DFT results

With r2SCAN+rVV10, we obtain for InGeSe (R-3m, No. 166) (anion: Se) a hydrolysis reaction energy ΔE for H<sub>2</sub>Se generation of 0.25 eV per H₂O.
With r2SCAN+rVV10, we obtain for boron monoselenide (BSe) (P-62c, No. 190) (anion: Se) a hydrolysis reaction energy ΔE for H<sub>2</sub>Se generation of -1.17 eV per H₂O.